1. bare Cu(100) surface, N atom (in C2H6N; bonded to 2 C, and to 2 Cu of the surface) of the adsorbed product of the step SiMe3(NMe2) → SiMe3* + NMe2*, adsorbate coverage of 0.99 per nm²: r2SCAN ΔSCF on r2SCAN+rVV10 geometries (remark: not checked against measurements; the product may have lower forms) core-level N 1s binding-energy shift (relative to N bonded to 2 C and Si in gaseous SiMe3(NMe2), after adding the adsorbate-free surface's work function) -1.42 eV, initial-state part of the N 1s shift (relative to N bonded to 2 C and Si in gaseous SiMe3(NMe2), after adding the adsorbate-free surface's work function) 1.63 eV, final-state (screening) part of the N 1s shift (relative to N bonded to 2 C and Si in gaseous SiMe3(NMe2), after adding the adsorbate-free surface's work function) -3.05 eV
2. aluminum nitride, V_N-O_N complex, charge -2, atom: N with 4 Al at 1.83 to 1.91 Å, 3.2 Å from the defect: PBEsol ΔSCF on r2SCAN geometries (remark: such values missed their lab check; less sure, as charge may have moved towards the hole) core-level N 1s binding-energy shift (relative to the perfect crystal) -1.37 eV
3. bare, unpassivated NiSi(010) (space group No. 62, Pnma setting, b shortest), N atom (in N2; bonded to N) of reacted N2O (split into N2 (on Ni) and O (on Si)), adsorbate coverage of 0.89 per nm²: r2SCAN ΔSCF on r2SCAN+rVV10 geometries (remark: not checked against measurements; the thin slab distorts; the surface is metastable, as it has a lower form; other products may be lower) core-level N 1s binding-energy shift (relative to N bonded to N in gaseous N2O, after adding the adsorbate-free surface's work function) -4.50 eV, initial-state part of the N 1s shift (relative to N bonded to N in gaseous N2O, after adding the adsorbate-free surface's work function) 0.28 eV, final-state (screening) part of the N 1s shift (relative to N bonded to N in gaseous N2O, after adding the adsorbate-free surface's work function) -4.78 eV
4. α-cristobalite SiO2(101) with 4.9 single silanols per nm², N atom (in Cl3H3MoN2; bonded to 2 H and N; donating an H bond to O) of the adsorbed product of the step O-MoCl4* + N2H4 → O-MoCl3(NHNH2)* + HCl (earlier: MoCl5 binds at O-H and loses Cl as HCl), coverage 0.61 per nm²: r2SCAN ΔSCF on r2SCAN+rVV10 geometries (remark: not checked against measurements; the product may have lower forms) core-level N 1s binding-energy shift (relative to N bonded to 2 H and N in gaseous N2H4) -0.07 eV, initial-state part of the N 1s shift (relative to N bonded to 2 H and N in gaseous N2H4) 2.38 eV, final-state (screening) part of the N 1s shift (relative to N bonded to 2 H and N in gaseous N2H4) -2.45 eV
5. monoclinic HfO2(-111) hydroxylated to 2.3 bridged and 2.3 terminal OH groups/nm², N atom (in C6H15HfN2; bonded to 2 C and Hf, and to Hf of the surface; N-C 1.46 to 1.49 Å, N-Hf 2.15 Å, N-surface Hf 2.27 Å) of the adsorbed product of the step O-Hf(NEtMe)3* → O-Hf(NEtMe)(NMeCHMe)* + HNEtMe (earlier: Hf(NEtMe)4 binds at O-H and loses NEtMe as HNEtMe), adsorbate coverage of 0.76 per nm²: HSE06 ΔSCF on r2SCAN+rVV10 geometries (remark: not checked against measurements; the product may have lower forms) core-level N 1s binding-energy shift (relative to N bonded to 2 C and Hf in gaseous Hf(NEtMe)4) -0.03 eV
6. baddeleyite (zirconium dioxide), H_i-N_O complex, charge 0, on the O site with 3 Zr at 2.05 to 2.16 Å, atom: N with 1 H at 1.03 Å, 3 Zr at 2.13 to 2.22 Å and 3 O at 2.60 to 2.76 Å, part of the defect: r2SCAN ΔSCF (remark: such values missed their lab check) core-level N 1s binding-energy shift (relative to N on O's site at charge -1) 1.00 eV, initial-state part of the N 1s shift (relative to N on O's site at charge -1) 0.43 eV, final-state (screening) part of the N 1s shift (relative to N on O's site at charge -1) 0.57 eV
7. silicon, O_i-N_Si complex, charge -1, atom: N with 3 Si at 1.78 to 1.84 Å, part of the defect: HSE06 ΔSCF on r2SCAN geometries (remark: such values missed their lab check; one k-point can split like atoms by about 0.3 eV) core-level N 1s binding-energy shift (relative to N on Si's site at charge -1) -0.04 eV
8. β-silicon nitride, V_N-Hf_Si complex, charge +1, on the N site with 3 Si at 1.73 Å, atom: N with 2 Si at 1.70 to 1.71 Å and 1 Hf at 1.98 Å, 2.0 Å from the defect: PBEsol ΔSCF on r2SCAN geometries (remark: such values missed their lab check) core-level N 1s binding-energy shift (relative to the same site in the perfect crystal) -0.18 eV, core-level N 1s binding-energy shift (relative to the mean over N's sites in the perfect crystal) -0.09 eV
9. Ru(0001) with 1 ML of H in fcc sites, N atom (in C11H24N3Zr, which has no bond to the surface; bonded to H, 2 C and Zr) of reacted ZrCp(NMe2)3 (turned into C11H24N3Zr (with H from the slab, with no bond to the surface)), adsorbate coverage of 0.99 per nm²: r2SCAN ΔSCF on r2SCAN+rVV10 geometries (remark: not checked against measurements; other products may be lower; the hole is probably overscreened in this small cell; a charge-transfer final state, so the main line may lie higher) core-level N 1s binding-energy shift (relative to N bonded to 2 C and Zr in gaseous ZrCp(NMe2)3, after adding the adsorbate-free surface's work function) 2.79 eV, final-state (screening) part of the N 1s shift (relative to N bonded to 2 C and Zr in gaseous ZrCp(NMe2)3, after adding the adsorbate-free surface's work function) -1.18 eV
10. (001)Si/Si4O5N2 structure, N atom (bonded to 3 Si at 1.71 to 1.75 Å; 2.2 Å from the defect's centre; 0.3 Å into the amorphous Si4O5N2 from the interface) at interstitial H (charge -1; 1.9 Å into the Si from the interface) in a stack: HSE06 ΔSCF (remark: atoms' shifts narrowly missed their lab check; one small model of the interface) core-level N 1s binding-energy shift (relative to the same atom without the defect) -1.12 eV
11. bare Ir(111) surface, N atom (bonded to N and O) of intact adsorbed N2O, adsorbate coverage of 0.98 per nm²: PBEsol ΔSCF on r2SCAN+rVV10 geometries (remark: not checked against measurements; at best metastable, as a reacted form is lower) core-level N 1s binding-energy shift (relative to N bonded to N and O in gaseous N2O, after adding the adsorbate-free surface's work function) -7.35 eV
12. Mo(110), with half a layer of O in threefold hollows (2×1), N atom (bonded to H, N and C) of intact adsorbed benzotriazole, coverage 0.89 per nm²: PBEsol ΔSCF on r2SCAN+rVV10 geometries (remark: not checked against measurements) core-level N 1s binding-energy shift (relative to N bonded to H, C and N in gaseous benzotriazole, after adding the adsorbate-free surface's work function) -1.24 eV
13. disilicon dinitride oxide (space group #36), V_O-V_O complex, charge +2, atom: N with 3 Si at 1.65 to 1.77 Å, 2.7 Å from the defect: HSE06 ΔSCF on r2SCAN geometries (remark: such values missed their lab check) core-level N 1s binding-energy shift (relative to the perfect crystal) 2.04 eV
14. bare, unpassivated (100) TiN, N atom (bonded to N and O, and to Ti of the surface) of intact adsorbed N2O, adsorbate coverage of 0.86 per nm²: r2SCAN ΔSCF on r2SCAN+rVV10 geometries (remark: not checked against measurements; at best metastable, as a reacted form is lower) core-level N 1s binding-energy shift (relative to N bonded to N and O in gaseous N2O, after adding the adsorbate-free surface's work function) -8.68 eV, initial-state part of the N 1s shift (relative to N bonded to N and O in gaseous N2O, after adding the adsorbate-free surface's work function) -3.75 eV, final-state (screening) part of the N 1s shift (relative to N bonded to N and O in gaseous N2O, after adding the adsorbate-free surface's work function) -4.93 eV
15. amorphous HfO2 and amorphous SiO2 between TiN(001) electrodes with 1.7 more O per nm², N atom (bonded to 5 Ti at 2.03 to 2.13 Å; 3.5 Å from the defect's centre; in the electrode's outer plane against the amorphous HfO2) at Si on Hf's site (3.4 Å into the amorphous HfO2 from the electrode's outer plane) in a stack: LAK ΔSCF on r2SCAN geometries (remark: atoms' shifts narrowly missed their lab check; one small model of the interface; includes a wider rearrangement of the stack) core-level N 1s binding-energy shift (relative to the same atom without the defect) -0.26 eV
16. α-aluminum oxide, N_O-N_O complex, charge 0, atom: N with 1 N at 1.72 Å and 3 Al at 1.82 to 1.96 Å, part of the defect: HSE06 ΔSCF on r2SCAN geometries (remark: such values missed their lab check) core-level N 1s binding-energy shift (relative to N on O's site at charge -1) 2.78 eV
17. gallium(III) nitride, H_i-Ge_Ga complex, charge 0, atom: N with 4 Ga at 1.93 to 1.96 Å, 2.4 Å from the defect: HSE06 ΔSCF on r2SCAN geometries (remark: such values missed their lab check) core-level N 1s binding-energy shift (relative to the perfect crystal) -0.23 eV
18. epitaxial Al0.5Ga0.5N on GaN(0001) with no misfit strain relaxation, N atom (bonded to 1 Al at 1.90 Å and 3 Ga at 1.96 Å; 1.0 Å into the Al0.5Ga0.5N from the interface at the Ga face (0001) of GaN) in a stack: r2SCAN ΔSCF on HSE06 geometries (remark: atoms' shifts narrowly missed their lab check; one small model of the interface; the alloy is an ordered stand-in; includes this model's interface dipole) core-level N 1s binding-energy shift (relative to the mean line inside the GaN) 0.04 eV
19. hexagonal boron nitride, V_B-O_N complex, at the measured lattice, charge -2, atom: N with 3 B at 1.43 to 1.65 Å, 1.8 Å from the defect: r2SCAN ΔSCF (remark: such values missed their lab check) core-level N 1s binding-energy shift (relative to the perfect crystal) -3.14 eV, initial-state part of the N 1s shift (relative to the perfect crystal) -2.98 eV, final-state (screening) part of the N 1s shift (relative to the perfect crystal) -0.16 eV